Simulation summary

Y2RhZn6(11-20) slab (space group P-3m1), 8.4 Å slab | HSE (remark: doubtful: it includes the strain energy of another functional's geometry) | surface energy γ: 1.22 J m-2
CsLaTe2(11-20) slab (space group R3m), 7.0 Å slab | GGA-PBEsol | CBM depth below vacuum: 2.69 eV
Al2GeSe (space group I-42d) | SOGGA | electron effective mass: 0.32 m0
MnFe5Ni6 (space group C2/m) | PBEsol+DMFT | largest long-lived d-shell local moment in the paramagnetic state: 2.973 Bohr magnetons | largest equal-time local magnetic moment of any d shell: 3.290 Bohr magnetons
MgZn2SSe2 (space group I-4m2), neutral S-on-Mg antisite, 54-atom cell | HSE | calculated largest eigenvalue gap in the neighborhood of the Fermi level: 2.013 eV | calculated HOMO-LUMO energy gap ΔEHL: 2.013 eV
Ga7As5Sb2 (space group P1), neutral As antisite on the Sb site (As_Sb) (site 2 of 2), cell size N_atoms = 28 | AK13 | calculated largest eigenvalue gap in the neighborhood of the Fermi level: 0.736 eV | calculated HOMO-LUMO energy gap ΔEHL: 0.736 eV
SrAg2Al2 (space group I4/mmm) | MACE-MPA-0 (machine-learned potential) | average volume per atom: 22.4 Å³ per atom
Co2Ni3Cu2(100) slab (space group I4mm), 3.7 Å slab | r²SCAN | WF: 4.23 eV